When Ba2TiOS3 (space group Immm) is calculated with optB88-vdW, the volume is 22.8 Å³/atom.
When Ca2Zn2SiGe (space group P-6m2) is calculated with r²SCAN, the density of states within about 0.2 eV of the Fermi level is 0.196 states/eV per atom, the shear modulus (Hill average) is 47.34 GPa, the Young's modulus (Hill average) is 111.8 GPa, the elastic constant C11 is 162.7 GPa, the elastic constant C12 is 29.89 GPa and the elastic constant C13 is 27.52 GPa.
We ran r2SCAN+rVV10 on ZrWSe3Te (space group P3m1) (at 4 GPa) and found that its volume is 22.0 Å³/atom.
When Y3NiAl3Ge2 (space group P-62m) is calculated with HSE06, the theoretical band gap is 0.00 eV.
We ran r²SCAN on YZn5Sb (space group P4/mmm) and found that its theoretical band gap is 0.00 eV.
We ran PBEsol on CsNaMoCl6 (space group P312) (-2.4% biaxial strain in the (0001) plane) and found that its magnetic moment is 0.22 μB/atom.
We ran PBEsol on hexagonal Mn3Sn (space group P63/mmc) and found that its magnetic moment is 1.24 μB/atom.
When SrSnSe2 (space group R-3m) is calculated with PET-OMat-S (machine-learned potential), the elastic constant C44 is 36.22 GPa, the Poisson's ratio (Hill average) is 0.256, the longitudinal speed of sound in a polycrystal is 3.931 km/s, the transverse speed of sound in a polycrystal is 2.250 km/s and the elastic Debye temperature is 239.4 K.